Computed values

1. splitting of CCCCC* into CCC* and C2* on the Al₃Ta(110) surface with aluminum as the outermost layer: harmonic transition-state theory on optB88-vdW//rev-vdW-DF2 (remark: the same calculation in rev-vdW-DF2 missed its lab check on barriers) log10 of the forward rate constant in s⁻¹ at 200 °C 3.5, log10 of the forward rate constant in s⁻¹ at 300 °C 5.2, log10 of the forward rate constant in s⁻¹ at 400 °C 6.3, log10 k_b (s⁻¹ per site, unit coverages) at 300 °C -3.9
2. hydroxylated β-Ga₂O₃(010) surface (5.8 terminal OH nm⁻², 5.8 bridging OH nm⁻²), reaction O-H* + Hf(NEtMe)4 → O-Hf(NEtMe)3* + HNEtMe (first ligand exchange), 1.37 nm² cell: rev-vdW-DF2//r2SCAN+rVV10 (remark: r2SCAN+rVV10 missed its lab check on barriers; a barrierless path may exist; a lower path may exist) energy barrier measured from the adsorbed state 0.11 eV, apparent activation energy (TS relative to the separated reactants) -1.30 eV, reverse activation barrier measured from the adsorbed final state 0.78 eV, ΔE‡_overall, largest rise from any state to a subsequent one, desorption step included 0.74 eV
3. the reaction BH3* → BH2* + H* on Ir(111) precovered with 13.6 F per nm², 1.03 nm² cell: rev-vdW-DF2 (remark: not checked against measurements) ΔE of reaction with adsorbates at infinite separation -1.10 eV
4. a single Ru adatom on Cu(100) with Mo in a quarter of its top layer: transition-state theory on r2SCAN+rVV10 with PBEsol's prefactor (remark: not checked against measurements; the added element's arrangement is assumed) site-to-site jump frequency per path along the easiest direction at 25 °C 5e-08 s⁻¹, site-to-site jump frequency per path along the easiest direction at 100 °C 0.00057 s⁻¹, site-to-site jump frequency per path along the easiest direction at 250 °C 24 s⁻¹, site-to-site jump frequency per path along the easiest direction at 400 °C 9100 s⁻¹